{"formula": "the gas-phase insertion SiH(CH3)3 + SiH2 → CH3SiH2SiH(CH3)CH3", "xc": "CCSD(T)//ωB97X-D3(BJ)", "reaction enthalpy ΔH_r (298 K) [kJ mol⁻¹]": -213.4}